Simulation summary

formula & system & method & remark & result \\
\hline
individual iron atom on otherwise adsorbate-free W$_{2}$N(001) with a tetragonal β-Mo$_{2}$N-type lattice & including reactive configurations with the surface & RPBE & the same calculation in r2SCAN+rVV10 missed its lab check; it reacts with the surface, and a lower structure may well be missing; the surface is metastable, as it has a lower form & binding energy relative to the free atom (positive = bound) 4.32 eV \\
CHOH on Ru(0001) in the presence of preadsorbed acac (2.5 ligands/nm²) & 1.59 nm² cell, acac: acetylacetonate & rev-vdW-DF2 & - & shortest interfacial C–Ru bond, adsorbate C to surface Ru 2.07 angstrom; shortest interfacial O–Ru bond, adsorbate O to surface Ru 2.25 angstrom; adsorbate C–H bond length 1.11 angstrom; adsorbate C–O bond length 1.48 angstrom; adsorbate O–H bond length 1.00 angstrom \\
clean MgO(100) surface & ordered monolayer of the amine C12H27N (R-NH2 → RNH2*, R = dodecyl) & BEEF-vdW on rev-vdW-DF2 geometries & this kind of calculation missed its lab check & molecular areal density of lowest energy per molecule (candidates 3.25, 3.79 and 4.55) 3.25 molecules/nm² \\
CH3CH2C adsorbed on Al-terminated D023-ZrAl3(110) & - & optB88-vdW//rev-vdW-DF2 & the same calculation in rev-vdW-DF2 missed its lab check & ΔE$_{f}$ [CH$_{4}$(g)/H$_{2}$(g) reference] 2.39 eV \\